Simulation summary

A neutral niobium-site vacancy in hexagonal Nb₂PtGa₃ (#194) (36 atoms per supercell) was studied in MS0, where its N(E) within ~0.4 eV of EF equals 0.415 states/eV per atom.
A substitutional phosphorus impurity at the nitrogen site (next to 6 Ta) in hexagonal Ta₂MoN₃ (#187) (sublattice concentration 1/12) was studied in HISS, where its N(E) within ~0.4 eV of EF equals 0.222 states/eV per atom.
Within PBEsol, orthorhombic NbW₂Al (#71) is found to have a N(E) within ~0.4 eV of EF of 0.879 states/eV per atom, an arithmetic mean of the Voigt and Reuss shear moduli of 55.70 GPa, an aggregate Young's modulus Y (VRH) of 154.4 GPa, a ν_VRH of 0.386, a polycrystalline P-wave velocity of 4.829 km s⁻¹ and an aggregate shear-wave velocity VS of 2.084 km s⁻¹.
A substitutional scandium impurity at the hafnium site (3-fold site) in rhombohedral Cr₂Hf₂C₃ (#160) (x_Sc = 25%) was studied in PBEsol (remark: doubtful), where its N(E) within ~0.4 eV of EF equals 0.476 states/eV per atom and its largest atomic spin magnetic moment equals 1.201 μB.